formula, space group, system, theory, remark, result
Os2B3, P63/mmc, -, hybrid DFT (HSE06), -, density of states within about 0.2 eV of the Fermi level 0.128 states/eV per atom; shear modulus (Hill average) 232.2 GPa; Young's modulus (Hill average) 576.3 GPa; elastic constant C11 594.4 GPa; elastic constant C12 216.1 GPa; elastic constant C33 978.5 GPa
SnPo, "F-43m, No. 216", -, DFT (PBEsol), -, formation energy 0.15 eV per atom
CdMnSn, P4/nmm, -, DFT (PBEsol), not the ground state, magnetic moment 0.00 μB per atom
Ga5AlN3As3, "P3m1, No. 156", "+2.4% equibiaxial strain in (0001), other strain components zero", BEEF-vdW, -, density of states within about 0.4 eV of the Fermi level 0.108 states/eV per atom
Ba-Mg-Cd compound BaMg2Cd3, "P4/mmm, No. 123", keeping the BaMg2Au3 lattice, DFT (PBEsol), -, density of states within about 0.2 eV of the Fermi level 0.409 states/eV per atom
In3Y4BN8, "P3m1, No. 156", P = 2.5 GPa, HLE17, doubtful, hole mass (harmonic mean over directions) 0.362 m_e
C14 TiCr2, -, (10-10) in-plane biaxial strain of -1.5%, hybrid DFT (HSE06), -, calculated band gap 0.00 eV
titanium aluminum oxide Ti6Al2O, "P-3m1, No. 164", P = 9 GPa, TASK, -, reflectance at 589 nm 54.18 %; refractive index at 589 nm 3.242; extinction coefficient at 589 nm 3.210; refractive index at 193 nm 1.475; extinction coefficient at 193 nm 2.033
Re3Se2Te4, "P-6m2, No. 187", -, DFT (LDA), doubtful: it includes the strain energy of another functional's geometry, formation energy 0.14 eV per atom
aluminum nitride AlN, "R3m, No. 160", -, MVS, -, hole mass (harmonic mean over directions) 0.764 m_e
HfCo2Sn, P42/mmc, -, PBEsol+DMFT, -, largest lasting moment of a d shell in the paramagnet 0.364 μB; largest instantaneous moment of a d shell 1.421 μB; mass enhancement of the quasiparticles 1.558
In3GaAl6As6Sb4, C2, -, sX-LDA, -, calculated smallest direct gap 0.998 eV
SbGaSe2Te, "R3m, No. 160", P = 4 GPa, DFT (LDA), "doubtful: the average over energy may be far from the value at the Fermi level itself, and can even change the other way", density of states within about 0.2 eV of the Fermi level 0.279 states/eV per atom
Al3In3P2N3Sb, Pmm2, +1% biaxial strain in the (100) plane, DFT (PBEsol), -, calculated band gap 0.00 eV
Ag2MgSiS2Se2, "C2, No. 5", -, hybrid DFT (HSE06), -, calculated band gap 2.23 eV
Ag3InSnBi, R3, -, OFR2, doubtful, density of states within about 0.2 eV of the Fermi level 0.305 states/eV per atom
Rh-Au compound Rh8Au, "I4/mmm, No. 139", (001) in-plane biaxial strain of -3%, DFT (r2SCAN), -, volume 13.7 Å³ per atom
Pd4Cu3Sn2, C2/m, -, DFT (PBEsol), -, density of states within about 0.2 eV of the Fermi level 0.281 states/eV per atom
ordered Mg0.5Zn0.5Se, "I-42d, No. 122", -, DFT (r2SCAN), -, formation energy -1.15 eV per atom
ordered Sn0.5Ge2.5Pb, "Pmm2, No. 25", "ε_[001] = -0.75%, uniaxial", DFT (PBEsol), -, volume 28.4 Å³ per atom
C6H5BrN2, P-1, at 1 GPa, r²SCAN+D4, doubtful, hole mass (harmonic mean over directions) 5.118 m_e
nickel molybdenum oxide NiMoO3, "R-3, No. 148", -, hybrid DFT (HSE06), -, calculated band gap 0.00 eV
Cu5PtNi2, I4/mmm, -, EAM (force field), without LO-TO splitting, highest zone-center phonon 293 cm⁻¹
Mn-Pt-Ni compound Mn3PtNi4, "I4/mmm, No. 139", -, vdW-DF2, -, density of states within about 0.2 eV of the Fermi level 1.147 states/eV per atom; spin polarisation near the Fermi level 6.84 %; largest spin moment on one atom 3.153 μB